Calculated properties

At the r2SCAN level, Mg2O3Zn (C2/m, monoclinic) shows a volume of 9 Å³/atom.
At the r2SCAN level, Ba12O15Ru2 (C2/m, monoclinic) shows a volume of 19 Å³/atom.